Within GGA-PBEsol, manganese at the [1-10] tilt Σ11 (113) symmetric coincidence-site-lattice grain boundary in FCC Cu (one impurity atom per 0.85 nm²) (remark: the same calculation in r2SCAN missed its lab check) is found to have an E_seg at the most favorable segregation site, relative to a substitutional site in bulk Cu (negative if bound) of -0.07 eV.